PtAl2 (platinum dialuminide) [Fm-3m, no. 225], P at a vacancy trap on the Al sublattice, phosphorus with 4 Pt and 6 Al in its coordination shell by RPBE on rescaled r2SCAN geometries (remark: not checked against measurements; the lowest interstitial has a host atom off its site, which may take a high barrier to reach; in the undisturbed crystal it would dissolve less, bind to vacancies much more strongly and perhaps move faster) => binding energy of interstitial phosphorus to the vacancy excluding ZPE (positive for attraction) 1.38 eV, zero-point-corrected vacancy binding energy E_bind of interstitial P (ZPE from r2SCAN, positive when binding is favorable) 1.37 eV
HfN (hafnium(III) nitride) [Fm-3m, no. 225], P at a vacancy trap on the N sublattice, P at a site neighboring 6 Hf by r2SCAN+rVV10 on rescaled r2SCAN geometries (remark: not checked against measurements; the small cell strains the interstitial, raising its energy) => binding energy of interstitial phosphorus to the vacancy excluding ZPE (positive for attraction) 5.93 eV, zero-point-corrected vacancy binding energy E_bind of interstitial P (ZPE from r2SCAN, positive when binding is favorable) 5.93 eV
Al1 Os1 [Pm-3m, no. 221], P at a vacancy trap on the Os sublattice, P coordinated by 7 Os and 4 Al, one Al displaced from its lattice site onto the Os sublattice by PBEsol on rescaled r2SCAN geometries (remark: not checked against measurements) => binding energy of interstitial phosphorus to the vacancy excluding ZPE (positive for attraction) 4.92 eV, zero-point-corrected vacancy binding energy E_bind of interstitial P (ZPE from r2SCAN, positive when binding is favorable) 4.96 eV